Computed values

According to LAK on r2SCAN geometries, an O atom (bonded to 3 In; 3.17 Å from the defect) at an O vacancy holding two H (charge 0; as two H on metals; the missing O was bonded to 2 In, 1 Ga and 1 Zn; nearest metals Ga at 1.8 Å, In at 2.2 Å, In at 2.3 Å, Zn at 2.3 Å and In at 3.6 Å) in a-InGaZnO₄ obtained at a quenching rate of 270 K ps⁻¹ (remark: such values missed their lab check; a learned potential made the glass) has a NQCC C_Q for ¹⁷O of 4.24 MHz. According to LAK on r2SCAN geometries, an O atom (bonded to 1 In and 3 Zn at 1.92 to 2.07 Å) in non-crystalline In–Ga–Zn oxide with [In]:[Ga]:[Zn] = 2:1:2 (defect-free, quenched sample 1) (remark: such values missed their lab check; a learned potential made the glass; the sign means little, as η is near 1) has a NQCC C_Q for ¹⁷O of -1.38 MHz. At the r²SCAN level, an O atom (bonded to 2 In and 2 Zn at 1.92 to 2.22 Å) in non-crystalline In–Ga–Zn oxide with [In]:[Ga]:[Zn] = 1:1:2 (defect-free, quenched sample 5) (remark: such values missed their lab check; a learned potential made the glass) shows a NQCC C_Q for ¹⁷O of -2.20 MHz and an asymmetry parameter of the nuclear quadrupole interaction of 0.58. According to HSE06 on r2SCAN geometries, an O atom (bonded to 2 Ga and 1 Zn at 1.77 to 1.91 Å) in amorphous In-Ga-Zn oxide (In:Ga:Zn = 1:3:6) (defect-free, quenched sample 4) (remark: such values missed their lab check; a learned potential made the glass) has a NQCC C_Q for ¹⁷O of 5.02 MHz.